[PBE] bcc Fe (Im-3m), (001) surface, 18.4 Å film: E_vac − EF = 3.89 eV [measured: work function = 4.4 eV ((001) face, approximate value)]
[PBEsol] ZrTiO4 (I41/a) (remark: doubtful: the cell and its end members may not have kept one structure): ZrO2–TiO2 mixing energy (P42/nmc endmembers as reference) = -54.21 meV per atom
[PBE] CaMgF4 (calcium magnesium fluoride) (Cmmm), (010) facet, 10.7 Å thick layer: E_surf = 0.50 J m-2
[PBE] gallium arsenide (GaAs), (10-10) slab, about 10 Å thick, with nitrogen in place of the outermost arsenic: ionization energy = 4.87 eV
[HSE06@PBE] 2H-WTe2 (P63/mmc), sheet, 3 layers: ionization energy = 4.62 eV
[MACE-MPA-0 (machine-learned potential)] sinoite (disilicon dinitride oxide), substitutional Sb impurity at the Si site, site fraction 1/12: energy of substitution = 5.83 eV
[PBE] ordered Mg0.2Hg0.8S (R3m): lattice constant a = 4.206 Å, c = 51.28 Å, density ρ = 6.259 g/cm3, ⟨dNN⟩ = 2.557 Å, separation of the closest pair of atoms = 2.469 Å
[PBEsol] cesium silver antimony bromide double perovskite (Fm-3m), substitutional Te impurity at the Br site, site fraction 1/18 (remark: doubtful: the cells may differ in a second way, such as a distortion that only some of them made, so their differences needn't come from the stated change): lattice constant a = 11.06 Å, per-atom volume change ΔV/V0 = -0.361 %
[r²SCAN] LiNbO3 (C2/m) (remark: doubtful: it includes the strain energy of another functional's geometry): ΔEf = -2.75 eV/atom [measured: LiNbO3 (R3c): formation enthalpy = -1338 kJ/mol]
[r²SCAN] ordered Ge0.5SiSn0.5C (P3m1): near-Fermi-level density of states (DOS, window half-width ≈ 0.4 eV) = 0.086 states/eV per atom
[PBE] ordered ZnS0.4Se0.4Te0.2 (I-4m2): ΔEf = -0.67 eV/atom
[PBEsol] Li-Ag-Cd compound LiAg2Cd (Fm-3m), (110) facet, 9.1 Å thick layer (remark: doubtful): near-Fermi-level density of states (DOS, window half-width ≈ 0.2 eV) = 0.412 states/eV per atom
[PBEsol] In4Ga3As4Sb3 (P1): lattice constant a = 4.308 Å, length of lattice vector b = 9.650 Å, c = 10.53 Å
[PBEsol] ordered Mg0.875Zn0.125S0.75Se0.125Te0.125 (Cm): hole effective mass mh* harmonically averaged over directions = 0.532 mₑ, Zn8S6SeTe–Mg8S6SeTe mixing energy (Cm endmembers as reference) = 13.42 meV per atom
[PBE] Mg3NiC4 (Immm), (010) surface, 4.3 Å film: electron affinity = 3.44 eV
[r²SCAN+rVV10] TlGaSeTe (P-3m1), two-dimensional (2D) nanosheet, thickness 1 layer (remark: doubtful: it includes the strain energy of another functional's geometry): ΔEf = -0.22 eV/atom
[PBEsol] Ga3AlP4 (Pmm2), neutral Al-on-P antisite (next to 4 Ga), 32-atom cell (remark: doubtful: the moment doesn't fit the electron count, so bands are partly filled on this k-mesh): theoretical width of the largest electronic gap close to EF = 0.697 eV, theoretical gap between the highest occupied and lowest unoccupied levels = 0.000 eV
[PET-OMat-S (machine-learned potential)] SrMgSe2 (strontium magnesium selenide) (R-3m), neutral Li interstitial defect, -1.5% biaxial strain in the (0001) plane (cubic {111}), 28-atom supercell, referenced to the pure elements: defect formation enthalpy ΔHf = 0.33 eV
[PBEsol] SnSi4C3Ge2 (Cm), neutral Sn-on-Si antisite defect (site 3 of 4), supercell of 30 atoms: near-Fermi-level density of states (DOS, window half-width ≈ 0.4 eV) = 0.175 states/eV per atom
[r²SCAN] lutetium nickel borocarbide (LuNi2B2C) (I4/mmm), (100) facet, 5.1 Å thick layer: E_vac − EF = 4.29 eV
[r²SCAN] NaAgCl2 (P3m1), Cd substituting for Na (site 2 of 3), 11.1% Cd: highest spin moment of any atom = 0.343 Bohr magnetons
[PBEsol] ordered Ta0.5Nb0.5As0.5P0.5 (Imm2), (010) facet, 3.4 Å thick layer (remark: doubtful): E_vac − EF = 4.94 eV
[LDA] SnSi2Ge3 (P3m1), neutral O interstitial defect, 24-atom host supercell, chemical potentials taken from the elemental phases (remark: doubtful: it includes the strain energy of another functional's geometry): defect formation enthalpy ΔHf = -2.73 eV
[r²SCAN+D3(BJ)-ATM] ordered In0.5Sc0.5N (Cm), (010) facet, 7.1 Å thick layer: ionization energy = 4.62 eV
[PW91] FeNiB (Ima2), (010) surface, 10.0 Å film (remark: doubtful: it includes the strain energy of another functional's geometry): E_surf = 2.69 J m-2
[HSE06@PBE] ordered GaSe0.5S0.5 (P-3m1), two-dimensional (2D) nanosheet, 3-layer slab: theoretical direct band gap = 2.376 eV
[MS2] Ga4Al2AsP5 (P1): hole effective mass mh* harmonically averaged over directions = 0.332 mₑ
[WC] YScN2 (yttrium scandium nitride) (P4/mmm), (110) facet, 7.1 Å thick layer: electron affinity = 2.84 eV
[WC] tetragonal barium titanate (P4mm), neutral Ti-on-Ba antisite defect, supercell of 40 atoms (remark: doubtful: the moment doesn't fit the electron count, so bands are partly filled on this k-mesh): total magnetization of the cell = 0.901 Bohr magnetons, highest spin moment of any atom = 0.883 Bohr magnetons
[r²SCAN] ordered Si0.5Sn0.5 (Pmma), (001) facet, hydrogen-terminated film, 12.2 Å thick: electron affinity = 4.05 eV
[PBEsol] Fe3Al (Fm-3m), (110) surface, 4.0 Å film: theoretical band-gap energy = 0.00 eV [measured: bulk Fe3Al (Fm-3m): band gap = 0 eV (metallic, no gap)]
[PBEsol] Ga2AlAs2Sb (Pmn21), (100) surface, 4.1 Å film: E_surf = 0.55 J m-2